Computed values

Al substituting for Si at the coincidence interface of tetragonal MoSi2(110) with Ti(0001), substituting for Si 3.5 Å from the interface plane, one solute atom per 0.71 nm², matched at 4:9 surface cells, rotated by 0.1°, Ti strained by 2.8% and 2.5% / DFT (r2SCAN) (remark: not checked against measurements; an idealized interface, with no sites tried inside the Ti; a lower structure may exist) / impurity segregation energy with respect to a substitutional lattice site in bulk MoSi2 (negative if bound) 0.32 eV
Al substituting for Si at the (211) twin boundary in C11b MoSi2, substituting for Si 2.5 Å from the boundary plane, one solute atom per 0.85 nm² / DFT (r2SCAN) (remark: not checked against measurements) / impurity segregation energy with respect to a substitutional lattice site in bulk MoSi2 (negative if bound) -0.10 eV
Ru in place of Mo at the MoSi2(110) (tetragonal) / TiN(111) (Ti-terminated) coincidence interface, 0.71 nm² of interface per solute atom, surface cell ratio 4:9, relative rotation 0.1°, residual TiN strain 0.9% / 0.6% / DFT-PBEsol (remark: not checked against measurements; an idealized interface, with no sites tried inside the TiN) / E_seg at the most stable segregation site, relative to a substitutional site in bulk MoSi2 (negative if bound) -0.83 eV
Si on the Mo site at the tetragonal MoSi2(110)‖β-Si3N4(0001) coincidence interface, 1 antisite/0.53 nm², 3:1 surface-cell match, twist angle 29.9°, strain in Si3N4 of 3.1% and 2.8% / DFT-PBEsol (remark: not checked against measurements; an idealized interface, with no sites tried inside the Si3N4; the two sides sheared, so it depends on the coverage) / E_seg at the most stable segregation site, relative to a substitutional site in bulk MoSi2 (negative if bound) -3.83 eV
Cu in place of Si at the MoSi2(110) (tetragonal) / TaN(0001) (WC-type, Ta-terminated) coincidence interface, 0.71 nm² of interface per solute atom, surface cell ratio 4:9, relative rotation 0.1°, residual TaN strain 2.8% / 2.5% / DFT-PBEsol (remark: not checked against measurements; an idealized interface, with no sites tried inside the TaN) / E_seg at the most stable segregation site, relative to a substitutional site in bulk MoSi2 (negative if bound) -1.01 eV